Crystal & Space group & Case & Theory & Remark & Gap between the layers (at 17.5% tensile strain) [Å] & Gap between the layers (at 20% tensile strain) [Å] & Gap between the layers (at 22.5% tensile strain) [Å] & Gap between the layers (at 25% tensile strain) [Å] & Gap between the layers (at 27.5% tensile strain) [Å] & Gap between the layers (at 30% tensile strain) [Å] \\
\hline
tin disulfide (SnS₂) & P-3m1, no. 164 & 1T polytype, pulled in tension in the [2-1-10] direction, other stresses relaxed & r2SCAN+rVV10 & past the first instability in r2SCAN+rVV10 & 2.786 & 2.749 & 2.709 & 2.657 & 2.612 & 2.565 \\